| Crystal | Space group | Case | Theory | Remark | Result |
|---|---|---|---|---|---|
| cristobalite-like GeSe₂ | I4̄2d, No. 122 | hydrogen-on-selenium substitution (H(Se)) | r²SCAN+rVV10 | - | H–Ge nearest-neighbour bond length for charge +1 1.54 Å; H off-site displacement, q = +1 0.79 Å; H–Ge nearest-neighbour bond length for charge 0 1.80 Å; H off-site displacement, q = 0 0.95 Å; H–Ge nearest-neighbour bond length for charge -1 1.55 Å; H off-site displacement, q = -1 0.89 Å |
| reactant complex of the gas-phase abstraction Ru(chd)(CO)3 + H → Ru(cyclo[CH2CHCHCHCHCH])(CO)3 + H2 | - | doublet; chd: 1,3-cyclohexadiene | ωB97M-V//ωB97X-D3(BJ) | not checked against measurements | relative enthalpy at 298 K (vs. separated reactants) -90.6 kJ/mol |
| amorphous mixed oxide of indium, gallium and zinc in the atomic proportions 4:2:3 | - | O atom (bonded to 2 In and 2 Zn at 1.93 to 2.38 Å), defect-free, melt-quenched sample 1 | LAK on r²SCAN geometries | such values missed their lab check; a learned potential made the glass | ¹⁷O quadrupolar coupling constant C_Q 2.09 MHz |
| isolated La⁰–Tl⁰ atom pair | - | pair energy minus the sum of the isolated-atom energies, lowest state found | scalar-relativistic Hartree-Fock | not checked against measurements | interaction energy ΔE_int at 0.4 Å 9516.9 eV; interaction energy ΔE_int at 0.45 Å 6691.2 eV; interaction energy ΔE_int at 0.5 Å 4862.4 eV; interaction energy ΔE_int at 0.6 Å 2698.4 eV; interaction energy ΔE_int at 0.7 Å 1568.0 eV; interaction energy ΔE_int at 0.8 Å 960.4 eV |
| gaseous TaCl3Br | - | name: bromotrichlorotantalum | CCSD(T)//ωB97X-D3(BJ) | not checked against measurements | vertical ionization energy 7.41 eV; adiabatic ionization energy 7.06 eV; EA_vert 1.58 eV |
| short-circuited Re(0001)/ZrO₂(001)/Re(0001) capacitor with a polar Pca2_1 film | - | 8-cation-plane film, Re (hcp) strained to match, abrupt contacts, single-domain state, P vs. cubic fluorite | r²SCAN+rVV10 | not checked against measurements; the electrode is strained by up to 6.0% | electric field in the film perpendicular to the interfaces (positive in the polarisation direction) 3.4 MV/cm |
| reaction Al(CH3CH(CH2)CH3)3Br* + TiBr3* → Al(CH3CH(CH2)CH3)2Br* + Ti(CH3CH(CH2)CH3)Br3* on Al-terminated γ-TiAl(110) | - | - | optB88-vdW//rev-vdW-DF2 | this method puts whole depositions too far uphill | reaction energy for separately adsorbed reactants and products -0.37 eV |
| first transition state in the aqueous cleavage of the Si-N bond of Si(NH2)2F-NHSiH3 (a cluster model of silicon nitride) by water (helped by ethylenediamine) | - | 3 further explicit waters, etchant at 1 mol/L, associative path; at this point: Si-O forms | ωB97M-V/SMD//B3LYP-D4 | - | Wiberg bond index of the Si–N bond to the leaving group 0.76; IAO partial charge of the central Si 1.84 e; IAO-derived partial atomic charge on the N being displaced -1.20 e; WBI(Si–O, forming) 0.10 |
| beta-Si₃N₄ | - | germanium-on-nitrogen substitution (Ge(N)), charge -2, spin 1/2, on the N site with 3 Si at a mean 1.74 Å, about Cs symmetry, nucleus: Si with 3 N at 1.77 to 1.83 Å and 1 Ge at 2.19 Å, with the most spin | HSE06 | this charge is never the stable one; the isotropic part lacks core polarization | Fermi-contact hyperfine coupling a for silicon-29 -357 MHz; anisotropic ²⁹Si hyperfine constant b (A∥ = a + 2b) -29.3 MHz |
| gaseous As(OH)2 | - | name: dihydroxoarsenic | ωB97M-V//ωB97X-D3(BJ) | - | As 4p contribution to the orbital occupied by the extra electron at the optimized anion geometry 91 %; O 2p contribution to the orbital occupied by the extra electron at the optimized anion geometry 5 %; RMS radius of the excess-electron orbital in the relaxed anion 1.8 Å |
| an interstitial O2 molecule in amorphous Ga-Zn oxide (Ga:Zn = 1:1) | - | at a site beside a void where it rests at charge 0 as a triplet O2 molecule, with O bonded to no metal, and O bonded to no metal, Fermi level at the conduction band minimum, against O2 gas | HISS | a learned potential made the glass; not checked against measurements, and a related check on crystals missed; without dispersion; one site in one model | formation energy in charge state 0 1.03 eV; formation energy in charge state -1 0.00 eV |
| Bi adsorbed on free-standing monolayer 1T-SnS₂ | - | - | rev-vdW-DF2 | a shallow level, mostly set by the cell's size; depends on the cell's size; such values missed their lab check | (0/+) CTL above the VBM 1.09 eV; (0/+) CTL below the CBM 0.40 eV; defect level ε(+1/0) with respect to the vacuum level -5.86 eV |